Simulation summary

PBE gives Cu2HgSiS4 in I-4 an effective mass of electrons of 0.14 m0. MACE-MPA-0 (machine-learned potential) predicts that ordered In0.75Ga0.25As in Amm2 (at 6 GPa) has a volume of 26 Å^3/atom. PBE predicts that Ge2InSb3Se4Te4 in Cm (remark: doubtful: it includes the strain energy of another functional's geometry) has an E_form of -0.1 eV per atom. PBEsol predicts that AgLaO6Ti2 in P4/mmm (+3.6% (001) biaxial strain) has a volume of 12 Å^3/atom. PET-OMAD-S (machine-learned potential) gives CuSr2CBr in P4/mmm an E_form of -0.5 eV per atom. PBE predicts that GaN2Y in I41/amd has a crystallographic density D_x of 6.104 g/cm3, a mean nearest-neighbour (NN) spacing of 2.059 Å, a unit-cell edge length a of 4.872 Å, a c-axis lattice parameter of 8.558 Å and a mean bond length between the Ga site and its 6 nearest neighbours of 2.287 Å. r2SCAN gives AlBN2 in P-4m2 (+2% (100) biaxial strain) a volume of 8 Å^3/atom. SevenNet-0 (machine-learned potential) gives YLuSc2O6 in P-6m2 a frequency of the lowest Γ-point optical mode (negative values denote imaginary frequencies) of 45.73 1/cm.